Computed values

a-In–Ga–Zn–O with cation ratio In:Ga:Zn = 2:1:2, In atom (bonded to 5 O; 3.90 Å from the defect) at an O vacancy (charge 0; the missing O was bonded to 1 In, 1 Ga and 2 Zn; nearest metals Zn at 1.5 Å, Ga at 1.7 Å, In at 1.9 Å, Zn at 2.6 Å and Zn at 3.6 Å) | DFT (r2SCAN) (remark: not checked against measurements; a learned potential made the glass; with the core hole its sign may differ) | initial-state In 1s binding-energy shift (relative to its element's mean in the defect-free film): -0.26 eV | initial-state In 1s binding-energy shift (relative to the same atom without the defect): -0.05 eV